Simulation summary

compound & system & functional & remark & result \\
\hline
amorphous Si$_{3}$N$_{4}$ terminated with 4.3 F atoms and 4.3 NH groups per nm² & etch step H(g) → H (on the site's neighbour N), with the surface's Si-N parted (the first reaction of H• near the Si-N back bond of (*N)2SiF2; once the site has reacted with 1 HF), near the site: one N that starts bonded to Si at 1.72, Si at 1.74 and Si at 1.77 Å, 1.16 nm² cell & HSE06-D3(BJ)//r2SCAN+rVV10 & its edge-sharing tetrahedra may be unusually reactive; one patch of a glass that a learned potential made; one site of one small amorphous model; the surface is metastable, as it has a lower form & calculated gap of the thin slab with its surface states (with the products adsorbed) 2.44 eV \\
Si(110):H (1 H per top Si) & etch step (*Si)(*SiH)2Si(OH) + H2O(g) + NH3(g) → (*SiH)2Si(OH)2 + *SiH + NH3(g) (H2O breaking the Si-Si back bond, with NH3 as the proton's relay), 1.25 nm² surface cell & HSE06-D3(BJ)//r2SCAN+rVV10 & its k-points omit Γ, so the gap may be too wide; the saddle covers only a later part of the step & calculated gap of the thin slab with its surface states (at the transition state) 2.48 eV \\
α-cristobalite SiO$_{2}$(101) with a single-silanol density of 4.9 nm⁻² & reaction O-ZrCl(OH)2* + H2O → O-Zr(OH)3* + HCl (co-reactant's ligand exchange; following O-H* + ZrCl4 → O-ZrCl3* + HCl and then O-ZrCl3* + H2O → O-ZrCl2(OH)* + HCl and then O-ZrCl2(OH)* + H2O → O-ZrCl(OH)2* + HCl; the grafted Zr is bonded to one O and one OH of the surface), 1.63 nm² supercell & HSE06-D3(BJ)//r2SCAN+rVV10 & - & calculated gap of the thin slab with its surface states (before the step) 6.75 eV; highest occupied level of the slab (before the step, relative to vacuum) -8.72 eV; lowest unoccupied level of the slab (before the step, relative to vacuum) -1.98 eV; calculated gap of the thin slab with its surface states (after the step, with any gaseous product gone) 7.47 eV; highest occupied level of the slab (after the step, with any gaseous product gone, relative to vacuum) -8.60 eV; lowest unoccupied level of the slab (after the step, with any gaseous product gone, relative to vacuum) -1.13 eV \\